| compound | case | method | remark | result |
|---|---|---|---|---|
| the gas-phase ligand exchange AlH(CH3)2 + AlH3 → AlH2(CH3) + AlH2(CH3) | - | r2SCAN-D4//ωB97X-D3(BJ) | not checked against measurements | ΔrH(298 K) -0.4 kJ/mol |
| gas-phase reaction NH2CH2CH2NH2 → CH2CHNH2 + NH3 | - | r2SCAN-D4//PBE0-D3(BJ) | not checked against measurements | ΔrH(298 K) 24.9 kJ/mol |
| abstraction RhCl(PF3)2(g) + H(g) → Rh(PF3)2(g) + HCl(g) | - | PW6B95-D3(BJ)//ωB97X-D3(BJ) | the same calculation in ωB97M-V missed its lab check on transition metals' reaction enthalpies | ΔrH(298 K) -78.1 kJ/mol |
| the gas-phase abstraction SiF4 + SiH3 → SiF3 + SiH3F | - | PW6B95-D3(BJ)//ωB97X-D3(BJ) | - | ΔrH(298 K) 50.6 kJ/mol |
| gas-phase reaction SiH2Br2 + HF → SiH2FBr + HBr | - | CCSD(T)//PBE0-D3(BJ) | - | ΔH_rxn at 298 K -47.7 kJ/mol |
| gas-phase reaction SiCl(CH3)3 → Si(CH2)(CH3)2 + HCl | - | optB88-vdW//PBE0-D3(BJ) | not checked against measurements | ΔrH(298 K) 310.0 kJ/mol |
| gas-phase formation of WO(CH3O)F3 and HF from WOF4 and CH3OH by protonolysis | - | ωB97M-V//ωB97X-D3(BJ) | this method missed its lab check on transition metals' reaction enthalpies | ΔrH(298 K) 4.5 kJ/mol; ΔrG(100 °C, 1 bar) 5.0 kJ/mol; ΔrG(200 °C, 1 bar) 5.7 kJ/mol; ΔrG(300 °C, 1 bar) 6.3 kJ/mol; ΔrG(400 °C, 1 bar) 7.0 kJ/mol |
| gas-phase reaction CH3Br → CH3 + Br | - | ωB97M(2)//PBE0-D3(BJ) | - | ΔrH(298 K) 293.0 kJ/mol |
| gas-phase reaction ZnH(NEt2) → Zn + HNEt2 | - | CCSD(T)//PBE0-D3(BJ) | not checked against measurements | ΔH_rxn at 298 K 20.5 kJ/mol |
| gas-phase reaction Al(N(CH3)2)(CH3)2 → Al(CH3)2 + N(CH3)2 | - | optB88-vdW//PBE0-D3(BJ) | not checked against measurements | ΔrH(298 K) 375.7 kJ/mol |
| gas-phase reaction Al(Me-amd)(C2H5)2 → Al(Me-amd) + CH3CH2CH2CH3 | Me-amd: N,N'-dimethylacetamidinate | RPBE//PBE0-D3(BJ) | not checked against measurements | ΔrH(298 K) 114.0 kJ/mol |
| gas-phase formation of SiH2ClI and HCl from SiH2Cl2 and HI by protonolysis | - | r2SCAN-D4//ωB97X-D3(BJ) | - | ΔrH(298 K) 17.4 kJ/mol |
| bimolecular gas-phase exchange IrF6 + AlH3 → IrHF5 + AlH2F | - | CCSD(T)//ωB97X-D3(BJ) | not checked against measurements; strong spin-orbit coupling is left out | ΔrH(298 K) -211.9 kJ/mol |
| gas-phase protolysis Ir(acac)(CO)2 + N2H4 → Ir(NH2NH)(CO)2 + Hacac | Hacac: acetylacetone (enol), acac: acetylacetonate | PW6B95-D3(BJ)//ωB97X-D3(BJ) | the same calculation in ωB97M-V missed its lab check on transition metals' reaction enthalpies | ΔrH(298 K) 73.0 kJ/mol |
| the gas-phase ligand exchange Si(CH3)3(N(CH3)2) + Al(CH3)3 → Si(CH3)4 + Al(N(CH3)2)(CH3)2 | - | PW6B95-D3(BJ)//ωB97X-D3(BJ) | not checked against measurements | ΔrH(298 K) -43.4 kJ/mol |
| gas-phase reaction Hf(CH3O)3Cp + SiH3OH → Hf(OSiH3)(CH3O)3 + CpH | second reactant: a molecular model of a lone silanol, in its smallest model; surface modeled: silica | ωB97M-V//ωB97X-D3(BJ) | not checked against measurements | ΔrH(298 K) -16.2 kJ/mol; ΔrG(100 °C, 1 bar) -25.0 kJ/mol; ΔrG(200 °C, 1 bar) -26.1 kJ/mol; ΔrG(300 °C, 1 bar) -27.0 kJ/mol; ΔrG(400 °C, 1 bar) -27.6 kJ/mol |